Calculated properties

## corundum (Al$_2$O$_3$), Hf incorporated on the Al sublattice neighboring an Al vacancy (Hf$_\text{Al}$–V$_\text{Al}$), charge -1, spin 1/2, about C1 symmetry, nucleus: Al with 6 O at 1.88 to 1.94 Å, part of the defect, 3.66 Å from the atom with the most spin
DD-PBE0 on HSE06 geometries results
remark: the isotropic part lacks core polarization
²⁷Al Fermi contact coupling A$_{iso}$: -0.33 MHz
axial part b of the aluminum-27 hyperfine interaction (A∥ = A$_{iso}$ + 2b): 0.39 MHz

## stibnite Sb2S3 [Pnma], O on S's site, on the 4c site with 3 Sb neighbours at a mean 2.63 Å
HSE06 results
remark: this charge state isn't settled
nearest-neighbour O–S distance, charge state +2: 1.67 Å
O displacement from the ideal lattice site, charge state +2: 1.39 Å
nearest-neighbour O–Sb distance, charge state 0: 2.01 Å
O displacement from the ideal lattice site, charge state 0: 0.61 Å
nearest-neighbour O–Sb distance, charge state -2: 1.98 Å
O displacement from the ideal lattice site, charge state -2: 0.45 Å

## Si3N4 on the polar faces of GaN, N atom (bonded to 3 Si at 1.66 to 1.85 Å; 1.7 Å from the defect's centre; 3.6 Å into the amorphous Si3N4 from the interface at the N face (000-1) of GaN) at a Si dangling bond (backed by three N) (charge +1; 4.9 Å into the amorphous Si3N4 from the interface at the N face (000-1) of GaN) in a stack
HSE06 ΔSCF results
remark: atoms' shifts narrowly missed their lab check; one small model of the interface
ΔE$_B$(N 1s) relative to the same atom in the defect-free system: 1.22 eV

## β-phase Si$_3$N$_4$ (0001) surface with areal densities of 6.0 NH$_2$/nm² and 6.0 NH/nm², band of the antisymmetric Si-N stretch of NH bonded to two Si (one mode per cell) at the reacting site before the step Ru(chd)(CO)3 → Ru(chd)(CO)2* + CO (chd = 1,3-cyclohexadiene), cell covering 1.5 square nanometres
r2SCAN+rVV10 results
⟨d⟩ of the stretching bonds: 1.709 Å
Cartesian force constant of the bonded pair projected onto the bond axis: 20.4 eV/Å²

## amorphous indium gallium zinc oxide with an atomic ratio of In:Ga:Zn = 1:3:6, 21 Ga atoms, defect-free quenched configuration #8
HSE06 on r2SCAN geometries results
remark: such values missed their lab check; a learned potential made the glass
overall mean magnitude of the ⁷¹Ga NMR quadrupolar coupling C_Q: 14.6 MHz
site-averaged magnitude of the ⁷¹Ga NMR quadrupolar coupling C_Q (20 sites with 4 O in the first coordination shell): 14.4 MHz

## thermal ALD of ZrAl3 on Al-terminated D023-ZrAl3(110) from ZrF4, then AlH3(N(CH3)3), doses: 10 Pa for 2 s then 100 Pa for 10 s, with 5 s purges
a mean-field microkinetic model on optB88-vdW//rev-vdW-DF2 (worse than guessing on published processes) results
remark: this model missed its lab check; some by-products' volatility is assumed; the cycles deposit an excess of the co-reactant's metal; the co-reactant alone keeps depositing its own metal
net growth per cycle (GPC) of Al at 200 °C: 99000 atoms/nm²
net growth per cycle (GPC) of Zr at 200 °C: 0.081 atoms/nm²

## α-cristobalite SiO2(101) with 4.9 single silanols per nm², band of the O-H stretch of weakly hydrogen-bonded OH bonded to Si (4 modes per cell) at the reacting site before the step O-MoOCl3* + H → O-MoOCl2* + HCl (earlier: MoOCl4 binds at O-H and loses Cl as HCl), 1.6 nm² cell
PBEsol results
⟨d⟩ of the stretching bonds: 0.978 Å

## the aqueous conversion of [Mn(C2H3O2)(OH)(H2O)4] (octahedral, sextet, ligand bound by 1 carboxyl O) to [Mn(C2H3O2)(OH)(H2O)3] (trigonal bipyramidal, sextet, ligand bound by 1 carboxyl O), balanced by liquid water; ligand, in any protonation state: acetate
ωB97M-V/SMD//B3LYP-D4 with 12 explicit outer waters and a learned potential's vibrations results
remark: not checked against measurements; unsure by about 10 kJ/mol
change in standard Gibbs free energy at 25 °C: 29.0 kJ/mol